First-principles data

B20 manganese monosilicide [P213] was studied in optB86b-vdW, where its ρ equals 6.04 g/cm³, its energy above the lowest-energy combination of other phases equals -65 meV per atom and its total DOS at the Fermi energy equals 0.63 per eV per atom. In experiments on MnSi (P213), the density is 5.9 g/cm³ (cubic). Cd(SH)Br [P63mc] was studied in r²SCAN+rVV10, where its shear modulus equals 9 GPa and its Young modulus equals 24 GPa.